First-principles data

Compound & Space group & System & Method & Result \\
\hline
CsH2I & Pmmn & - & r2SCAN+rVV10 & threshold energy for strong absorption (10 per micrometer) 5.138 eV; reflectivity at 589 nm 7.787 %; refractive index at 589 nm 1.774; k (589 nm) 0.000; refractive index at 193 nm 1.858; k (193 nm) 0.847 \\
InAlP2 & Aem2 & Al_{i}^{0} center, pure-element reservoirs, 32-atom supercell & r2SCAN & formation energy 3.87 eV \\